Calculated properties

HSEsol predicts that Ca on Ga's site in β-Ga2O3 (space group C2/m) (in its lowest form at each charge) (remark: not checked against measurements) has a relaxation volume ΔV$_{rel}$ of the 0 charge state of 10.7 Å^3.
HSE gives $\mathrm{N_{i}}$ in 3C-SiC (ground-state configuration in each charge state) (remark: not checked against measurements) a V$_{rel}$ (q = +2, E$_{F}$ = VBM) of 10.2 Å^3, an Ω$_{rel}$ for q = +2 with E$_{F}$ at the conduction-band minimum of 9.3 Å^3, a lower bound over defect orientations of the formation energy change per unit tensile biaxial strain in the (001) plane, charge +2, Fermi level at VBM of -255 meV/%, a maximum dE_f/dε over defect orientations for biaxial tensile strain in the (001) plane, q = +2, E$_{F}$ at the VBM of -76 meV/%, a strain sensitivity of the defect formation energy under [110] uniaxial tensile stress, signed minimum over orientations (q = +2, Fermi level at VBM) of -135 meV/% and a maximum strain derivative of the defect formation energy over orientations, uniaxial tension along [110], charge state +2, Fermi level at the VBM of -31 meV/%.
DD-r2SCAN gives $\mathrm{Rh_{Si}}$ in zinc-blende SiGe (space group F-43m) (ordered alloy, ground-state structure in each charge state) (remark: the same atoms are lower as another defect; not checked against measurements) a relaxation volume ΔV$_{rel}$ of the 0 charge state of -1.1 Å^3, a (dE_f/dε_∥)_min over orientations, (001) biaxial strain, tension positive, q = 0 of -32 meV/%, a maximum dE_f/dε over defect orientations for biaxial tensile strain in the (001) plane, charge state 0 of 28 meV/%, a strain sensitivity of the defect formation energy under [110] uniaxial tensile stress, signed minimum over orientations (q = 0) of -61 meV/% and a dE_f/dε for uniaxial stress ∥ [110] (ε > 0 in tension, q = 0, max. over orientations) of 30 meV/%.
HSEsol predicts that $\mathrm{Y_{Al}}$ in AlN (ground-state configuration in each charge state) (remark: not checked against measurements) has a relaxation volume ΔV$_{rel}$ of the 0 charge state of 12.1 Å^3, a slope of the defect formation energy versus biaxial strain in the (001) plane (tensile positive) for charge state 0 of -290 meV/% and a slope of defect formation energy vs. axial tensile strain, uniaxial stress in the [100] direction, q = 0 of -102 meV/%.
DD-r2SCAN predicts that a nearest-neighbor $\mathrm{F_{O}}$–$\mathrm{Mg_{Hf}}$ pair in monoclinic HfZrO$_{4}$ (space group Pc) (ordered alloy, ground-state structure in each charge state) (remark: not checked against measurements) has a V$_{rel}$ (q = -1, E$_{F}$ = VBM) of 0.7 Å^3, an Ω$_{rel}$ for q = -1 with E$_{F}$ at the conduction-band minimum of -1.5 Å^3, a change in formation energy per unit tensile biaxial strain in the (001) plane for charge state -1 with the Fermi level at the valence band maximum of 22 meV/% and a formation energy change per unit tensile strain under [100] uniaxial stress, q = -1, E$_{F}$ at the valence band maximum of 23 meV/%.
RPBE predicts that $\mathrm{B_{i}}$ in Ir (at the lowest point of the migration energy curve) (remark: the same calculation in PBEsol missed its lab check) has a relaxation volume of 9.0 Å^3.
HSE gives a nearest-neighbor $\mathrm{Al_{In}}$–$\mathrm{H_{i}}$ pair in bixbyite In$_{2}$O$_{3}$ (space group Ia-3) (ground-state configuration in each charge state) (remark: not checked against measurements) a V$_{rel}$ (q = +1, E$_{F}$ = VBM) of -8.0 Å^3, an Ω$_{rel}$ for q = +1 with E$_{F}$ at the conduction-band minimum of -2.1 Å^3, a lower bound over defect orientations of the formation energy change per unit tensile biaxial strain in the (001) plane, charge +1, Fermi level at VBM of 64 meV/%, a maximum dE_f/dε over defect orientations for biaxial tensile strain in the (001) plane, q = +1, E$_{F}$ at the VBM of 118 meV/%, a strain sensitivity of the defect formation energy under [110] uniaxial tensile stress, signed minimum over orientations (q = +1, Fermi level at VBM) of 14 meV/% and a maximum strain derivative of the defect formation energy over orientations, uniaxial tension along [110], charge state +1, Fermi level at the VBM of 52 meV/%.
r²SCAN gives a nearest-neighbor $\mathrm{B_{Si}}$–$\mathrm{Ni_{i}}$ pair in Si (ground-state configuration in each charge state) a V$_{rel}$ (q = -1, E$_{F}$ = VBM) of -14.8 Å^3, an Ω$_{rel}$ for q = -1 with E$_{F}$ at the conduction-band minimum of -12.0 Å^3, a change in formation energy per unit tensile biaxial strain in the (001) plane for charge state -1 with the Fermi level at the valence band maximum of 114 meV/%, a strain sensitivity of the defect formation energy under [110] uniaxial tensile stress, signed minimum over orientations (q = -1, Fermi level at VBM) of 51 meV/% and a maximum strain derivative of the defect formation energy over orientations, uniaxial tension along [110], charge state -1, Fermi level at the VBM of 56 meV/%.